[rev-vdW-DF2//r2SCAN+rVV10] InF3 (01-12), reaction In(CF3COO)* + F* + CF3COOH(g) → In(CF3COO)2* + HF(g) at a top In atom (originally bonded to 6 F), lateral cell area of 1.17 nm² (remark: not checked against measurements; a state may be metastable): reaction energy of ligand uptake = 0.06 eV
[r2SCAN+rVV10] HfF4(100), reaction Hf* + N2H4(g) → Hf(N2H4)* at a top Hf atom (originally bonded to 6 F), 1.52 nm² cell (remark: not checked against measurements): reaction energy of ligand uptake = -2.09 eV